When the reaction [C4H7O]* + Ru(tmm)(CO)3 → [C4H7O]Ru(tmm)(CO)2* + CO (Ru(tmm)(CO)3 = tricarbonyl(trimethylenemethane)ruthenium) at a full inhibitor layer of butanal (bound by butanal → C4H7O* + ½ H2; 5.9 per nm²), less one molecule per cell, on bare Mo(110) slab (surface cell area 1.54 nm², p = 10 Pa) is calculated with transition-state theory on rev-vdW-DF2//r2SCAN+rVV10 (remark: not checked against measurements; from a constrained structure, not a true saddle; with estimated vibrations), the log10 of the first-order rate constant for reaction of the adsorbed species, in s⁻¹, at 250 °C is -16.2.
When the reaction HfCl4 → HfCl3* + Cl* at a full inhibitor layer of CF3C2H4SH (bound by CF3C2H4SH → C3H4SF3* + ½ H2; 5.7 per nm²), less one molecule per cell, on bare Ru(0001) (1.57 nm² cell, gas at 10 Pa) is calculated with transition-state theory on rev-vdW-DF2//r2SCAN+rVV10 (remark: not checked against measurements; from a constrained structure, not a true saddle; the inhibitors move aside, over an unknown barrier; the reference layer relaxed to a lower form; the top may be a constrained point on the way into the layer; with estimated vibrations), the log10 of the first-order rate constant for reaction of the adsorbed species, in s⁻¹, at 250 °C is 1.3.
We ran transition-state theory on ωB97M-V//r2SCAN+rVV10 on the reaction SiMe2(C2H4CF3)(NMe2) → SiMe2(C2H4CF3)* + NMe2* (SiMe2(C2H4CF3)(NMe2) = (dimethylamino)dimethyl(3,3,3-trifluoropropyl)silane) on amorphous HfO2 with 6.7 OH per nm² (1.19 nm² cell, gas at 10 Pa) (remark: r2SCAN+rVV10 missed its lab check on sticking probabilities; one patch of a glass that a learned potential made; other bonds change too; the saddle covers only part of the step; with estimated vibrations) and found that its log10 of the first-order rate constant for reaction of the adsorbed species, in s⁻¹, at 250 °C is 3.1.
When the reaction [C6H6N]* + Ru(tmm)(CO)3 → [C6H6N]Ru(tmm)(CO)2* + CO (Ru(tmm)(CO)3 = tricarbonyl(trimethylenemethane)ruthenium) at a full inhibitor layer of aniline (bound by aniline + OH* → C6H6N* + H2O; 3.6 per nm²), less one molecule per cell, on wurtzite CoO(0001) with 5.7 bridging OH per nm² (a model of cobalt's native oxide) (1.40 nm² cell, gas at 10 Pa) is calculated with transition-state theory on optB88-vdW//r2SCAN+rVV10 (remark: not checked against measurements; a higher saddle may lie on the way; from a constrained structure, not a true saddle; the constraint may raise the top; this method nearly closes the oxide's gap; with estimated vibrations), the log10 of the first-order rate constant for reaction of the adsorbed species, in s⁻¹, at 250 °C is -22.7.
We ran transition-state theory on rev-vdW-DF2//r2SCAN+rVV10 on the reaction AlMe2(OiPr) → AlC4H10O* + CH3* (AlMe2(OiPr) = isopropoxodimethylaluminium) at a full inhibitor layer of butanethiol (bound by BuSH → C4H9S* + ½ H2; 6.1 per nm²), less one molecule per cell, on bare W(110) slab (surface cell area 1.48 nm², p = 10 Pa) (remark: not checked against measurements; from a constrained structure, not a true saddle; the inhibitors move aside, over an unknown barrier; the reference layer relaxed to a lower form; the top may be a constrained point on the way into the layer; with estimated vibrations) and found that its log10 of the first-order rate constant for reaction of the adsorbed species, in s⁻¹, at 250 °C is -0.6.
We ran transition-state theory on optB88-vdW//r2SCAN+rVV10 on the reaction O-[C8H11O2Si]* + MoO2Cl2 → O-MoOCl2(O[C8H11O2Si])* at a full inhibitor layer of trimethoxy(phenyl)silane (bound by SiPh(OMe)3 + H* → SiC8H11O2* + CH4O; 1.8 per nm²) on amorphous Al2O3 with 7.2 OH per 100 Å² of surface (surface cell area 1.11 nm², p = 10 Pa) (remark: not checked against measurements; a higher saddle may lie on the way; an unconfirmed saddle; one patch of a glass that a learned potential made; the slab has a lower form; with estimated vibrations) and found that its log10 of the first-order rate constant for reaction of the adsorbed species, in s⁻¹, at 400 °C is 10.9.
We ran transition-state theory on optB88-vdW//r2SCAN+rVV10 on the reaction O-H* + MoO2Cl2 → O-MoO2Cl* + HCl at a full inhibitor layer of phenylphosphonic acid (bound by PhPO3H2 + OH* → PC6H6O3* + H2O; 3.4 per nm²), less one molecule per cell, on amorphous SiO2 with 4.1 OH per nm² (1.45 nm² cell, gas at 10 Pa) (remark: not checked against measurements; one patch of a glass that a learned potential made; the slab has a lower form; with estimated vibrations) and found that its log10 of the first-order rate constant for reaction of the adsorbed species, in s⁻¹, at 400 °C is 2.0.
When the reaction Ru(acac)2(CO)2 → C12H13O6Ru* + H* (by C-H scission, with the H going to the surface's N; Ru(acac)2(CO)2 = bis(acetylacetonato)dicarbonylruthenium) at a full inhibitor layer of bis(dimethylamino)dimethylsilane (bound by SiMe2(NMe2)2 → SiC4H12N* + C2H6N*; 1.1 per nm²) on bare TiN(100) surface (surface cell area 1.78 nm², p = 10 Pa) is calculated with transition-state theory on rev-vdW-DF2//r2SCAN+rVV10 (remark: not checked against measurements; with estimated vibrations), the log10 of the first-order rate constant for reaction of the adsorbed species, in s⁻¹, at 250 °C is -2.0.
We ran transition-state theory on rev-vdW-DF2//r2SCAN+rVV10 on the reaction Ru(tmm)(CO)3 → Ru(tmm)(CO)2* + CO* (Ru(tmm)(CO)3 = tricarbonyl(trimethylenemethane)ruthenium) at a full inhibitor layer of benzotriazole (bound by benzotriazole → C6H4N3* + ½ H2; 4.7 per nm²) on bare Cu(111) (1.48 nm² cell, gas at 10 Pa) (remark: not checked against measurements; a surface atom is drawn up, over an unknown barrier; from a constrained structure, not a true saddle; with estimated vibrations) and found that its log10 of the first-order rate constant for reaction of the adsorbed species, in s⁻¹, at 250 °C is -15.5 and its log10 of the reaction probability at 250 °C is -30.7.
We ran transition-state theory on optB88-vdW//r2SCAN+rVV10 on the reaction [C4H10O3P]* + Ru(tmm)(CO)3 → [C4H10O3P]Ru(tmm)(CO)2* + CO (Ru(tmm)(CO)3 = tricarbonyl(trimethylenemethane)ruthenium) at a full inhibitor layer of butylphosphonic acid (bound by BuPO3H2 → PC4H10O3* + ½ H2; 5.4 per nm²), less one molecule per cell, on bare Co(0001) slab (surface cell area 1.47 nm², p = 10 Pa) (remark: not checked against measurements; an unconfirmed saddle; the top may be a constrained point on the way into the layer; with estimated vibrations) and found that its log10 of the first-order rate constant for reaction of the adsorbed species, in s⁻¹, at 250 °C is -22.3.
When the reaction Ru(EtCp)* + H2 → RuH* + EtCpH on β-Si3N4(0001) with 6.0 OH and 6.0 NH per nm², carrying the product of O-H* + Ru(EtCp)(dmpd) → O-Ru(EtCp)* + Hdmpd (1.50 nm² cell, gas at 10 Pa) is calculated with transition-state theory on HSE06-D3(BJ)//r2SCAN+rVV10 (remark: not checked against measurements; a lower path may exist; includes a rearrangement of the surface; the reference surface relaxed to a lower form; the slab has a lower form; with estimated vibrations), the log10 of the first-order rate constant for reaction of the adsorbed species, in s⁻¹, at 250 °C is -2.5.
When the reaction [C4H8O]H* + MoCl5 → [C4H8O]MoCl4* + HCl at a full inhibitor layer of butanal (bound by butanal + H* → C4H9O*; 3.0 per nm²), less one molecule per cell, on hydroxylated monoclinic ZrO2(-111), with 4.5 bridging OH per nm² (1.33 nm² cell, gas at 10 Pa) is calculated with transition-state theory on rev-vdW-DF2//r2SCAN+rVV10 (remark: not checked against measurements; other bonds change too; with estimated vibrations), the log10 of the first-order rate constant for reaction of the adsorbed species, in s⁻¹, at 400 °C is 10.1.